Computed values

Bi7Se11 (R-3m), element: Se by DFT-r2SCAN => mean Se 3d5/2 core-level shift due to screening -0.07 eV